- bixbyite In2O3 [Ia-3], As on O's site: r2SCAN meta-GGA unpaired-electron count n_unp at a net charge of +5 0.0, unpaired-electron count n_unp at a net charge of +4 1, unpaired-electron count n_unp at a net charge of +3 0.0, unpaired-electron count n_unp at a net charge of +1 0.0, local magnetic moment on the As atom in charge state +4, within its PAW sphere 0.31 μB
- bare Mo(110), Cl atom (bonded to Si, and to Mo of the surface) of intact adsorbed SiH2Cl2, coverage 0.89 per nm²: PBEsol ΔSCF on r2SCAN+rVV10 geometries (remark: its lab check passed, but had no case like this; at best metastable, as a reacted form is lower) Cl 2p3/2 XPS peak position on a Fermi-referenced binding-energy scale calibrated with one measured line 198.90 eV
- Rh [Fm-3m], free-standing 1.14 nm thick (100) film, 6 atomic layers: r2SCAN meta-GGA (remark: not checked against measurements) energy per atom relative to the bulk crystal at 0 K 0.391 eV per atom, excess energy per unit nominal surface area at 0 K 2.60 J/m2
- (2×1)-reconstructed Si(100) carrying one F on every dimer atom, etch step F(g) → F (on the site's own Ge), with the surface's Si-Si and Ge-F parted (the first reaction of F• near the Ge-Si back bond of (*Si)GeF3; once the site has reacted with 2 F2; Ge in place of the reacting Si atom), A = 1.18 nm² per surface cell: rev-vdW-DF2//r2SCAN+rVV10 (remark: not checked against measurements) reaction energy from the separated reactants to the product -3.75 eV